TaRu5Al4 (P-1), neutral antisite Al on the Ru sublattice (next to 6 Al, 6 Ru and 2 Ta), 30-atom supercell, elemental reference states by HSE06 (remark: doubtful: it includes the strain energy of another functional's geometry) => formation energy 0.66 eV